DFT results

crystal & system & functional & remark & result \\
\hline
H/Si(100)-(2×1) at one H per dimer atom & reaction Si-H* + SiHCl3 → Si-SiHCl2* + HCl, 1.18 nm² surface unit cell & ωB97M-V//r2SCAN+rVV10 & r2SCAN+rVV10 missed its lab check on barriers & activation barrier from the adsorbed state 2.12 eV; transition-state energy relative to the separated reactants 1.73 eV \\
a-SiO$_{2}$ (4.1 OH/nm²) & reaction O-H* + MoCl5 → O-MoCl4* + HCl, 1.45 nm² surface unit cell & HSE06-D3(BJ)//r2SCAN+rVV10 & r2SCAN+rVV10 missed its lab check on barriers; a lower path may exist; one patch of a glass that a learned potential made; the slab has a lower form & activation barrier from the adsorbed state 0.64 eV; transition-state energy relative to the separated reactants -0.51 eV \\
clean W(110) surface & reaction BuNH2 → C4H10N* + H* (by C-H scission; BuNH2 = butylamine), 1.13 nm² surface unit cell & r2SCAN+rVV10 & this method missed its lab check on barriers & activation barrier from the adsorbed state 0.55 eV; transition-state energy relative to the separated reactants -1.25 eV \\
hydroxylated wurtzite ZnO(0001), with 5.6 bridging OH per nm² & reaction O-InMe2* + H2O → O-InMe(OH)* + CH4 (co-reactant's ligand exchange; following O-H* + InMe3 → O-InMe2* + CH4; the grafted In is bonded to one O and one OH of the surface), 1.08 nm² cell & HSE06-D3(BJ)//r2SCAN+rVV10 & r2SCAN+rVV10 missed its lab check on barriers; the polar slab has an unscreened field & activation energy from the adsorbed state 1.15 eV; transition-state energy relative to the separated reactants -0.01 eV; reverse barrier from the adsorbed products 1.41 eV \\